Calculated properties

[r²SCAN+rVV10] H-terminated Ge(100)-(2×1) with one H per dimer atom, reaction Ge-H* + WF6 → Ge-WF5* + HF (ligand exchange on a hydrogen-ended surface), 1.28 nm² slab cell: r(W-Ge), bond formed, in the product geometry = 2.60 Å
[LDA] 3-layer MoSe2 slab with the stacking sequence AbA BcB CaC, stacking notation starts at the bottom, capitals mark anions (remark: not checked against measurements): fixed lattice constant (a = a_monolayer) = 3.244 Å, electrostatic potential jump from the vacuum below to the vacuum above = -138.9 mV, out-of-plane polarization P_2D (positive upward) = -1.230 pC/m
[HSE06 on r²SCAN+rVV10 geometries] layered hexagonal (held flat) Al0.75Sc0.25N with Si on 12.5% of the cation sites and compensating vacancies on 4.17% of the cation sites, stress-free, one quasi-random Al28Sc12Si6N48 cell (remark: not checked against measurements): VBO vs. wurtzite phase, anion-site alignment = 0.38 eV, conduction band minimum relative to that of the wurtzite phase, anion-aligned = 0.01 eV
[r²SCAN with a full core hole] amorphous In-Ga-Zn-O (In:Ga:Zn = 5:1:3), O atom (neighbours Ga at 1.85 Å (which has 4 O), Ga at 1.86 Å (4 O), In at 2.20 Å (6 O)), quenched structure 2, no defects, broadening of 1 eV, energy axis shifted so the ZnO peak matches experiment (remark: not checked against measurements; a learned potential made the glass): cross section at the 1st of 2 maxima in the O K-edge NEXAFS spectrum = 1.06 Mb, oxygen K-edge photoabsorption cross section at peak 2 of 2 = 0.35 Mb
[RPBE//rev-vdW-DF2] L12 NbZn3 (remark: not checked against measurements): ΔEf = -0.1 eV/atom
[transition-state theory on rev-vdW-DF2//r²SCAN+rVV10 (no better than guessing on published processes)] bare TiN(100) versus amorphous Si3N4 with 4.3 NH2 and 4.3 NH per nm², initial uptake of RuO4 after the inhibitor 1,3-dimethylimidazol-2-ylidene (100 Pa; a layer with a one-molecule gap in each cell wherever it stays), precursor at 10 Pa (remark: this method missed its lab check on sticking probabilities; first steps on ideal surfaces, not a film's selectivity; one patch of a glass that a learned potential made; the limits are for a further step that takes 1 s or no time; the slab has a lower form; this approach missed its lab check on selectivity; uptake on TiN(100) may be too high): lower bound on log₁₀(r_TiN(100)/r_Si3N4) at 350 °C = 7.8, upper limit of the base-10 logarithm of the uptake rate on TiN(100) relative to Si3N4 at 350 °C = 10.1
[r²SCAN on HSE06 geometries] hexagonal lanthanum oxide, nearest-neighbor H(i)–O(i) pair, charge 0, spin 1/2, about Cs symmetry, nucleus: O with 4 La at 2.35 to 2.50 Å, 2.7 Å from the atom with the most spin (remark: this charge is never the stable one): electric quadrupole interaction constant eQV_zz/h of O-17 = -0.99 MHz, atomic spin population (Voronoi partitioning) = 0.019 electrons
[rev-vdW-DF2] amorphous SiO2 with 4.1 OH/nm², band of the O-H stretch of OH bonded to Si (one mode per cell) at the reacting site after the step O-H* + O-Hf(NEtMe)3* → (O)2Hf(NEtMe)2* + HNEtMe (earlier: Hf(NEtMe)4 binds at O-H and loses NEtMe as HNEtMe), lateral cell size 1.5 nm² (remark: one small patch, and a learned potential made the glass; the product may have lower forms): average length of the stretching bonds = 0.976 Å